B3LYP-D4/C-PCM with 12 explicit outer waters run on Cr(C3H4N2)(H2O)5³⁺ (aq), octahedral, quartet, ligand bound by 1 ring N, protonated at ring N; ligand, in any protonation state: imidazole finished: mean coordination bond length ⟨Cr–N(ring)⟩ = 2.035 angstrom, average chromium–water bond length = 2.003 angstrom, number of H-bonds donated by the solute to the outer waters = 10, total number of HBs accepted from the outer solvating waters = 1